Hg5SSeTe3 [Cm]; HSE06; computed HOMO-LUMO gap: 0.051 eV
Ba2LaRuO6 [P-1], Br substituting for Ru (Br_Ru), substituted fraction x = 1/4; r2SCAN (remark: not the ground state); net μ_spin per cell: 9 μB; largest local magnetic moment (spin contribution): 1.819 μB
Pt4AgCu5 [P4/mmm], (101) surface, 5.4 Å film; PBEsol; surface energy γ: 2.02 J/m2
AuI [C2/m], nanosheet, 2-layer slab; LDA; electron affinity χ: 3.26 eV
Fe2CoPdNi2 [C2/m], (100) face, 3.8 Å slab; EAM (force field); surface energy γ: 1.93 J/m2
MnSn [P6/mmm], (10-11) face, 7.4 Å slab; r2SCAN; average nearest-neighbor distance ⟨dNN⟩: 2.698 angstrom; extent of the slab's atomic coordinates along the surface normal: 7.425 angstrom; shortest nearest-neighbor distance: 2.669 angstrom
BaPt2CuGa4 [R-3m], (10-10) face, 4.9 Å slab; PBEsol; computed bandgap energy: 0.00 eV
CaLaAuZn [F-43m]; PBEsol; density of states within about 0.2 eV of the Fermi energy: 0.654 states/eV per atom; ⟨vF⟩: 4.106 10⁵ m/s; polycrystalline shear modulus in the Voigt-Reuss-Hill approximation: 24.78 GPa; E_Hill: 65.14 GPa; elastic constant C11: 85.62 GPa; elastic constant C12: 44.87 GPa
Ni8Sb [I4/mmm], (001) face, 5.4 Å slab; PBEsol+DMFT; largest lasting magnetic moment of any d shell in the paramagnetic regime: 0.487 μB; instantaneous d-shell moment (maximum over sites): 1.027 μB; mass enhancement m*/m: 2.952
W3Ni2N [P4132]; HSE06; density of states within about 0.4 eV of the Fermi energy: 0.393 states/eV per atom
LiScPdGe [F-43m], Lu substituting for Sc (Lu_Sc), with 12.5% lutetium; PBEsol; computed widest band gap in the vicinity of the Fermi level: 0.632 eV; computed HOMO-LUMO gap: 0.632 eV
Bi2O2BrI, neutral Bi vacancy (V_Bi) (site 1 of 2) in a sheet, calculated in a cell of 24 atoms; PBEsol (remark: doubtful); E_vac − EF: 7.25 eV